{"compound": "SnZr2", "space_group": "I4/mcm, #140", "method": "OFR2", "formation energy from the elements [eV per atom]": -0.49}